Computed values

We ran HISS+SOC on a sheet of Pt3Se4Te2 (space group Cm) (1 layer) and found that its calculated smallest direct gap is 1.650 eV.
We ran GGA-PBEsol on a (0 0 1)-oriented SrOsO3 surface (space group C2/m) (8.2 Å film) (remark: doubtful: the gap is so narrow that the bands may be crossed or inverted) and found that its calculated smallest direct gap is 0.093 eV.